Computed values

| formula | symmetry | theory | remark | mixing energy relative to SiWO5 and SiMoO5 in the C2/c structure [meV atom⁻¹] |
|---|---|---|---|---|
| Si2MoWO10 | P-1 | SevenNet-0 (machine-learned potential) | doubtful: the cell and its end members may not have kept one structure | 0.493 |